According to r2SCAN, tetragonal Ta$_4$GaSi in I422 has a net magnetization of 0.00 μB/atom.
According to r2SCAN, monoclinic Ag$_2$HgSnTeS$_3$ in Cm (remark: with spin-orbit coupling) has a ΔE vs. competing phases of 31 meV atom⁻¹.
According to HSE06, orthorhombic Sc$_2$SnTe$_4$ in Pnma has a computed direct gap E$_g$^dir of 1.33 eV, a mass per unit volume of 5.61 g/cm³ and a ΔE vs. competing phases of 35 meV atom⁻¹.
According to PBEsol, CaZnF4 in I41/a has a net magnetization of 0.00 μB/atom.
According to HSE06, orthorhombic Nd$_3$GaTe$_2$ in Immm has a cell volume per atom of 30.8 Å^3/atom.
At the HSEsol level, cubic ordered Mg$_{0.125}$Cd$_{0.875}$Te in F$\bar{4}$3m shows a formation enthalpy of -0.60 eV atom⁻¹.
According to r²SCAN+rVV10, monoclinic AsS$_2$ in C2/m has a formation enthalpy of -0.08 eV atom⁻¹.
According to r2SCAN, tetragonal BeInAlTe$_4$ in I$\bar{4}$ has a cell volume per atom of 30.9 Å^3/atom.
According to isotropic Eliashberg theory in PBEsol, cubic Sc$_3$MgN in Pm$\bar{3}$m has an isotropic Eliashberg T$_c$ of 1.2 K.
At the r²SCAN+D4 level, orthorhombic Cd$_3$Br$_2$ in Fddd shows a mass per unit volume of 5.20 g/cm³ and a ΔE vs. competing phases of 181 meV atom⁻¹.
At the r2SCAN level, monoclinic La$_2$BiO$_5$ in P2$_1$/c shows a luminous transmittance in daylight (10 nm film) of 81 %, a plasmonic figure of merit −ε′/ε″ at 633 nm of 0.00, a reflectance R at λ = 633 nm of 15 %, a variation of reflectance R with polarisation at 633 nm of 3 points and an a* − b* of -4.2.
At the r²SCAN+rVV10 level, the (010) surface of TaW2 in Fmmm shows a WF of 4.94 eV.